Simulation summary

crystal  system  method  remark  barrier height from the adsorbed reactant to the transition state [eV]
elementary step SiH3Cl* → SiH3* + Cl* on RuSi(110) (CsCl structure, Ru/Si termination) precovered with 12.3 F nm⁻²  simulation cell of 0.97 nm² in the surface plane  RPBE//rev-vdW-DF2  the surface itself rearranges; the layer rearranges into a lower form than its reference; an adsorbed state may be short-lived; it may split as it lands; the layer has a lower arrangement that the search missed; the barrier may be far too high, as the path may not begin at the reactant's lowest pose; counts from the reactant's rearranged layer; the top may be too high, as its layer is in a higher form than the reactant's; may include a further rebuilding of the surface; only an estimate, as no saddle converged; the reactant is unbound in this method, so this means little  2.25